Computed values

PtPd8Sn2 (space group Immm), (0 0 1) surface, film 5.9 angstroms in thickness by r2SCAN meta-GGA => work function 4.86 eV
ordered Zr2.5Ti0.5GaC (space group Amm2) by SevenNet-l3i5 (machine-learned potential) => bulk modulus 119 GPa
RhPtAl2 (space group Cmmm), neutral Rh_Pt defect, 32-atom supercell, referenced to the pure elements by r2SCAN meta-GGA => formation energy -0.25 eV
Al3BNAs3 (space group P1) by DFT (PBEsol) (remark: doubtful: it relaxed to a cell whose proportions differ from the given one's by over 8%) => volume 17.2 Å³/atom
Ca2BeN2 (space group I4/mmm), O substituting for N, 1 in 10 by mBJ (remark: doubtful) => net spin moment of the cell 0.000 μB, largest spin moment on one atom 0.000 μB
MgLa2IrO6, (010) film, about 8 Å thick, with Se for the outermost O by optB88-vdW => density of states within about 0.2 eV of the Fermi level 0.190 states/eV per atom, spin polarisation near the Fermi level 54.47 %, largest spin moment on one atom 0.283 μB
Ca2Ag3In2 (space group C2/m), (1 0 0) surface, film 10.2 angstroms in thickness by rMS-RPBEl => work function 3.17 eV
CdGa2SiO6 (space group P-3m1) by r2SCAN meta-GGA => lattice constant a 2.993 Å, lattice constant c 14.73 Å
chalcopyrite AgAlS2 (space group I-42d) by HSE06 hybrid DFT => calculated widest gap near the Fermi level 3.158 eV, calculated gap between filled and empty levels 3.158 eV [observed: band gap 3.13 eV (chalcopyrite)]
MnGaGe (space group P4/nmm), Sc_Mn defect, site fraction 1/8 by DFT (PBEsol) => lattice constant a 3.912 Å, lattice constant c 5.890 Å, mean distance from the doped site to its 12 nearest neighbours 2.717 Å, change in volume per atom 4.258 %
YNi4Sn6 (space group I-42m) by r2SCAN meta-GGA => volume 19.4 Å³/atom
HfCrRuAl (space group F-43m) by MACE-MPA-0 (machine-learned potential) => formation energy -0.40 eV/atom
K5AuBi2 (space group R-3m), Cs_K defect (next to 6 Bi and 8 K), site fraction 1/20 by HSE06 hybrid DFT => calculated widest gap near the Fermi level 0.791 eV, calculated gap between filled and empty levels 0.791 eV
cinnabar CdTe (space group P3121), Ni substituting for Cd, 8.33% Ni by DFT (PBEsol) => lattice constant a 4.493 Å, lattice constant c 10.08 Å, mean distance from the doped site to its 4 nearest neighbours 2.530 Å, change in volume per atom -3.334 %
ScIn2Al2N5 (space group Cm), neutral In-on-Al antisite (site 2 of 2), 30-atom cell, from the pure elements by SOGGA (remark: doubtful: it includes the strain energy of another functional's geometry) => formation energy 2.74 eV
Cu2Au2In5Sn3 (space group Fmm2) by MACE-MPA-0 (machine-learned potential) => volume 23.9 Å³/atom
Zr2Ti2VN5 (space group R3m), S_N defect (next to 3 V and 3 Zr), site fraction 1/20 by r2SCAN meta-GGA (remark: doubtful: the cells may be in different spin or electronic states, so their differences needn't come from the stated change) => spin polarisation near the Fermi level -2.01 %, net spin moment of the cell 0.279 μB, largest spin moment on one atom 1.614 μB
Ti2GeO6 (space group P42/mnm), (0 0 1) surface, film 8.8 angstroms in thickness by DFT (PBEsol) => electron affinity 4.95 eV
Pb4SnS3Se2 (space group Cm) by DFT (PBEsol) => formation energy -0.53 eV/atom
La2CoNiN (space group P4/mmm), neutral V_N defect, 30-atom supercell, referenced to the pure elements by MACE-MPA-0 (machine-learned potential) => formation energy 2.96 eV
Mg2Pd3As2 (space group C2/m), neutral Pd-on-Mg antisite, 28-atom cell by DFT (PBEsol) => density of states within about 0.4 eV of the Fermi level 0.393 states/eV per atom
HfZrVTe2Se4 (space group P1) by HISS => largest spin moment on one atom 1.913 μB
Ru4FeAl5 (space group P4/mmm) by DFT (PBEsol) => magnetic moment 0.10 μB/atom
SrYSb (space group I4/mmm), (001) surface, 8.6 Å film by PET-OMAD-S (machine-learned potential) => surface energy 0.31 J/m2
La2Au2Ga (space group P4/mbm) by r2SCAN meta-GGA => formation energy -0.80 eV/atom
Sc6GeS5 (space group C2/m) by DFT (PBEsol) => elastic Debye temperature 502.6 K
LaNiGe (space group P4/nmm), (1 0 0) surface, film 8.4 angstroms in thickness by DFT (PBEsol) => density of states within about 0.2 eV of the Fermi level 0.918 states/eV per atom
Sn4BiTe5 (space group R-3m) by DFT (PBEsol) (remark: doubtful: it relaxed to a cell whose proportions differ from the given one's by over 8%) => density of states within about 0.4 eV of the Fermi level 0.421 states/eV per atom
ordered In0.25Ga0.75Se (space group P2/m), two-dimensional (2D) nanosheet, 1L nanosheet by r²SCAN+D3(BJ) (remark: doubtful) => electron affinity 3.88 eV
Y5RuCu4, (110) slab, t ≈ 7 Å, outermost Cu atoms replaced with Au by DFT (PBEsol) => mean distance to the nearest neighbour 2.892 Å, height between the outermost atoms 5.080 Å, distance from a replaced site to the nearest atom of the rest of the film 2.869 Å
Y4Ag3Zn (space group P4/mmm) by SCAN+rVV10 => density of states within about 0.4 eV of the Fermi level 0.646 states/eV per atom
In6NP2As3 (space group P1), neutral V_P defect (site 1 of 2), 24-atom supercell, referenced to the pure elements by DFT-LDA (remark: doubtful: it includes the strain energy of another functional's geometry) => formation energy 1.85 eV